PBEsol run on ScHfRhCo [F-43m], (110) surface, 6.7 Å film finished: work function φ = 4.08 eV
LDA run on B13C2 [R-3m], Ga substituting for B (next to 5 B and 1 C), 1 in 52 finished: D(E) averaged from about 0.4 eV below to about 0.4 eV above EF = 0.180 states/eV per atom
HSE06 run on Ga3Al5P4As4 [R3m], neutral As vacancy (next to 1 Al and 3 Ga), 48-atom cell, from the pure elements (remark: doubtful: it includes the strain energy of another functional's geometry) finished: E_f = 3.77 eV
PBEsol run on Sr2GdO4 [Pbam], (010) surface, 10.0 Å film finished: net magnetic moment μ = 0.86 μB per atom
optB86b-vdW run on Ru2Al3 [I4/mmm], Ta substituting for Ru, 1 in 10 (remark: doubtful: it includes the strain energy of another functional's geometry) finished: ΔE_sub = 1.79 eV
HISS run on YSi2 [P6/mmm], (10-11) surface, 7.8 Å film (remark: doubtful) finished: D(E) averaged from about 0.2 eV below to about 0.2 eV above EF = 0.265 states/eV per atom
r2SCAN run on Sn2AsTe [R3m] finished: formation enthalpy = -0.09 eV atom⁻¹
HSE06 run on La3PdGa3Ge2 [P-62m], (10-10) surface, 12.5 Å film finished: theoretical band-gap energy = 0.00 eV
SOGGA run on CaTiF6 [Fm-3m], O substituting for F, 1 in 24 (remark: doubtful: it includes the strain energy of another functional's geometry) finished: ΔE_sub = 4.09 eV
HSE06 run on elpasolite K2LiAlH6, neutral lithium vacancy (V_Li), 40-atom cell finished: theoretical largest gap near EF = 3.637 eV, theoretical electronic gap between occupied and empty levels = 0.000 eV
HSE06 run on ordered NbW0.8Mo0.2 [P4/mmm], (110) surface, 4.5 Å film finished: theoretical band-gap energy = 0.00 eV
optB88-vdW run on LuCo3B2 [P6/mmm] finished: D(E) averaged from about 0.4 eV below to about 0.4 eV above EF = 0.601 states/eV per atom
vdW-DF2 run on NaAsS2 [C2/c], (001) surface, 5.5 Å film finished: valence band maximum below the vacuum level = 5.60 eV
r2SCAN+SOC run on Pd7BiTe2 [I4/mmm] finished: D(E) averaged from about 0.2 eV below to about 0.2 eV above EF = 0.452 states/eV per atom
PET-MAD-S 1.6 (machine-learned potential) run on Mg3Sc4Hf [P4/mmm] (remark: without LO-TO splitting) finished: highest-frequency Γ mode without LO–TO splitting = 254 cm^-1
PET-OMAD-S (machine-learned potential) run on Sc3SiN [P4/mbm] finished: formation enthalpy = -1.26 eV atom⁻¹